{"compound": "vacuum-separated Hf0.5Zr0.5O2 (111) slab containing 6 cation planes and constructed from the non-centrosymmetric orthorhombic structure (space group Pca2_1)", "system": "polar axis c, Hf and Zr in alternate planes, with 1 × (OH⁻ added on the positive face and H⁺ added on the negative face), doped with 1 Sr for Hf and 1 O vacancy per 45 Å² cell, dopants in the outermost cation layer at the polarization's positive face", "method": "LDA on r2SCAN+rVV10 geometries", "remark": "the same calculation in r2SCAN+rVV10 missed its lab check; includes a lasting rearrangement of the host; the doped film is only metastable with the dopants in the middle; includes a rearrangement of a face with the dopants in the middle", "dopant segregation energy referenced to the mid-film site, negative when segregation is favored [eV per Sr]": -2.631}